When CuInSi2O6 (#155) is calculated with DFT-PBEsol, the transverse speed of sound in a polycrystal is 3.925 km/s and the elastic Debye temperature is 634.5 K. When CdHgZn2TeSe3 (Cm) is calculated with PBE0, the transverse speed of sound in a polycrystal is 1.845 km/s and the elastic Debye temperature is 204.2 K. We ran DFT-PBEsol on Ag2MnPbTe4 (#121) and found that its transverse speed of sound in a polycrystal is 0.992 km/s and its elastic Debye temperature is 105.8 K. We ran PET-OMat-S (machine-learned potential) on HfV2AlIn3 (Fmm2) and found that its transverse speed of sound in a polycrystal is 2.485 km/s and its elastic Debye temperature is 310.2 K. We ran DFT-r2SCAN on InSiP (#160) and found that its transverse speed of sound in a polycrystal is 3.253 km/s and its elastic Debye temperature is 374.7 K. When Ti6Nb2VZn3 (#65) is calculated with SevenNet-l3i5 (machine-learned potential), the transverse speed of sound in a polycrystal is 2.010 km/s and the elastic Debye temperature is 267.0 K. When GaB3As2PSb (#8) is calculated with DFT (LDA), the transverse speed of sound in a polycrystal is 4.060 km/s and the elastic Debye temperature is 531.2 K. We ran DFT-PBEsol on Zn2Ge2P3Sb (#5) and found that its transverse speed of sound in a polycrystal is 3.037 km/s and its elastic Debye temperature is 360.9 K. We ran DFT-PBEsol on RbHgBiBr5Cl (P1) and found that its transverse speed of sound in a polycrystal is 0.897 km/s and its elastic Debye temperature is 89.72 K. When TiWCrC3 (P3m1) is calculated with DFT-PBEsol, the transverse speed of sound in a polycrystal is 4.356 km/s and the elastic Debye temperature is 679.7 K. When FeCo2Pt6Ni3 (#12) is calculated with SevenNet-0 (machine-learned potential), the transverse speed of sound in a polycrystal is 2.110 km/s and the elastic Debye temperature is 296.9 K. When ScSO (#64) is calculated with DFT-PBEsol, the transverse speed of sound in a polycrystal is 3.825 km/s and the elastic Debye temperature is 532.2 K. When CaMg3H4P4 (#3) is calculated with DFT-r2SCAN (remark: doubtful: it relaxed to a cell whose proportions differ from the given one's by over 8%), the transverse speed of sound in a polycrystal is 2.699 km/s and the elastic Debye temperature is 341.7 K. We ran DFT-PBEsol on Al5P4As (#119) and found that its transverse speed of sound in a polycrystal is 4.095 km/s and its elastic Debye temperature is 492.5 K. We ran DFT-PBEsol on GaAl2PAs2 (#156) and found that its transverse speed of sound in a polycrystal is 3.345 km/s and its elastic Debye temperature is 395.1 K. We ran DFT-HSE06 on GdCuMnGe2 (#119) and found that its transverse speed of sound in a polycrystal is 2.700 km/s and its elastic Debye temperature is 339.1 K. We ran DFT-HSE06 on Ru2PtNi (Cmmm) and found that its transverse speed of sound in a polycrystal is 3.268 km/s and its elastic Debye temperature is 459.5 K. We ran PET-MAD-S 1.6+D3(BJ) (machine-learned potential) on Zn4SeS3F4 (#1) and found that its transverse speed of sound in a polycrystal is 1.799 km/s and its elastic Debye temperature is 221.9 K. When Fr6H2Br3Cl (#8) is calculated with DFT-PBEsol, the transverse speed of sound in a polycrystal is 1.021 km/s and the elastic Debye temperature is 96.83 K. When Sn3C2Ge (#44) is calculated with DFT-PBEsol, the transverse speed of sound in a polycrystal is 2.902 km/s and the elastic Debye temperature is 357.2 K. When Mg2PtAuSb2 (P-4m2) is calculated with PET-OMAD-S (machine-learned potential), the transverse speed of sound in a polycrystal is 2.005 km/s and the elastic Debye temperature is 240.4 K. We ran DFT-PBEsol on La2SeSHF (#156) ((1,1) superlattice) and found that its transverse speed of sound in a polycrystal is 2.902 km/s and its elastic Debye temperature is 360.1 K. When Mg3CdO4 (#44) is calculated with DFT-PBEsol, the transverse speed of sound in a polycrystal is 3.297 km/s and the elastic Debye temperature is 478.5 K. We ran DFT-PBEsol on MgCd2Zn2Se5 (#44) and found that its transverse speed of sound in a polycrystal is 1.939 km/s and its elastic Debye temperature is 220.9 K. We ran DFT-PBEsol on Sn4Se5S3 (Cm) and found that its transverse speed of sound in a polycrystal is 2.093 km/s and its elastic Debye temperature is 235.7 K. We ran DFT-r2SCAN on VRh (Cmmm) and found that its transverse speed of sound in a polycrystal is 3.191 km/s and its elastic Debye temperature is 448.1 K. When Zn3TeO2 (#36) is calculated with PET-MAD-S 1.6 (machine-learned potential), the transverse speed of sound in a polycrystal is 2.232 km/s and the elastic Debye temperature is 298.3 K. We ran DFT-HSE06 on In3Al3P2As4 (#156) and found that its transverse speed of sound in a polycrystal is 2.912 km/s and its elastic Debye temperature is 331.3 K. When Hf3TiRu2Pt2Sb4 (C2) is calculated with SevenNet-l3i5 (machine-learned potential), the transverse speed of sound in a polycrystal is 1.958 km/s and the elastic Debye temperature is 238.1 K. When Mg2ZrO4 (#12) is calculated with DFT-PBEsol, the transverse speed of sound in a polycrystal is 3.958 km/s and the elastic Debye temperature is 562.9 K. We ran DFT-HSE06 on TaNb5N6 (#174) and found that its transverse speed of sound in a polycrystal is 4.690 km/s and its elastic Debye temperature is 691.5 K. When CSi9 (#82) is calculated with DFT-PBEsol, the transverse speed of sound in a polycrystal is 5.371 km/s and the elastic Debye temperature is 681.2 K.